DFT results

We ran DFT-HSE06 on the AgPdZr2F11 (11-1) surface (C2/m) (outermost layer PdF2, subsurface F, from the bulk band edges) and found that its electron affinity is 4.8 eV.
We ran DFT-HSE06 on the CaTiN2 (001) surface (Pmmn) (outermost layer Ca, subsurface N, from the bulk band edges) and found that its ionization potential is 3.5 eV.
We ran DFT-r2SCAN on the (10-11) surface of Sr7CaPt2O12 (R32) (ending in Sr over O, from the bulk band edges) and found that its electron affinity is 1.2 eV.
We ran PBE0 on Hf on In's site next to interstitial F in bixbyite In2O3 (Ia-3) (remark: Hf_In–F_i can rearrange into a lower defect) and found that its transition level above valence band (+1/0) is 1.09 eV.
We ran DFT-r2SCAN on the Ba2Sn3O8 (110) surface (C2/m) (outermost layer O, subsurface O and Ba, from the bulk band edges) and found that its ionization potential is 5.4 eV.
When the Eu2SiN3 (001) surface (Cmce) (outermost layer N, subsurface Eu) is calculated with DFT-r2SCAN, the work function is 3.4 eV.
When a titanium interstitial (Ti_i) in Cu2TiTe3 (C2/m) is calculated with r2SCAN with HSE06 band edges (remark: further charges may be stable), the unpaired electrons (charge +2) is 2, the unpaired electrons (charge +1) is 3 and the unpaired electrons (charge 0) is 4.
We ran DFT-HSE06 on a silicon-on-carbon antisite defect (Si_C) in 3C-carborundum (F-43m) and found that its transition level above valence band (+1/0) is 0.38 eV and its transition level below conduction band (+1/0) is 1.85 eV.
When the (001) surface of CuZn2(AsO4)2 (P-1) (ending in O over O and Zn, from the bulk band edges) is calculated with DFT-HSE06, the ionization potential is 8.9 eV.
When Si migration by the interstitial mechanism in C40 TaSi2 (P6222) (path: the easiest) is calculated with r2SCAN on a learned potential's paths, the migration barrier is 0.51 eV.
When N on O's site in CsTa3O6(SeO3)2 (P-3m1) (site 6i at 0.49 0.51 0.82, in the growth that favours it most) is calculated with r2SCAN with HSE06 band edges (remark: further charges may be stable), the formation energy with Fermi level at valence band top (charge +2) is 0.55 eV, the formation energy with Fermi level at valence band top (charge +1) is 2.97 eV, the formation energy with Fermi level at valence band top (charge 0) is 4.33 eV and the formation energy with Fermi level at valence band top (charge -1) is 5.89 eV.
We ran r2SCAN with HSE06 band edges on carbon replacing arsenic (C_As) in Ga7AlAs8 (F-43m) (16e site at (0.38, 0.38, 0.38), most favorable growth conditions for the defect) and found that its formation energy with Fermi level at valence band top (charge 0) is 2.08 eV and its formation energy with Fermi level at valence band top (charge -1) is 2.11 eV.